alpha-magnesium arsenide
functional: DFT (r2SCAN)
4s-projected electron count per As site in the occupied bands: 1.8
barycentre of the filled part of the As 4s band referenced to the valence band edge E$_{v}$: -9.90 eV
4p-projected electron count per As site in the occupied bands: 5.1
barycentre of the filled part of the As 4p band referenced to the valence band edge E$_{v}$: -1.72 eV

RbZnScTe$_{3}$ [#63]
functional: r2SCAN+rVV10
4p-projected electron count per Rb site in the occupied bands: 6.0
barycentre of the filled part of the Rb 4p band referenced to the valence band edge E$_{v}$: -11.48 eV
3d-projected electron count per Zn site in the occupied bands: 10
barycentre of the filled part of the Zn 3d band referenced to the valence band edge E$_{v}$: -7.18 eV
3d-projected electron count per Sc site in the occupied bands: 1.7
barycentre of the filled part of the Sc 3d band referenced to the valence band edge E$_{v}$: -2.30 eV